| compound | symmetry | case | method | density of states within about 0.2 eV of the Fermi energy [states/eV per atom] |
|---|---|---|---|---|
| V$_{5}$Se$_{2}$ | I4/mmm | +1.5% shear deformation between [100] and [001] | DFT-r2SCAN | 0.849 |